| compound | symmetry | method | result |
|---|---|---|---|
| Fe13Ge3 | Pm-3m | r²SCAN | volume 12 Å³ per atom |
| LiBeP | P63/mmc | LDA | hole mass (harmonic mean over directions) 0.471 m_e |
| ordered NiGe0.5Si0.5 | Pmc2_1 | r²SCAN | volume 13 Å³ per atom |
| Co2MnNi6 | C2/m | r²SCAN | formation energy -0.1 eV per atom |